Computed values

Formula	Space group	Method	E_f [eV atom⁻¹]
AlGaTe5	I-4, no. 82	LDA+SOC	-0.24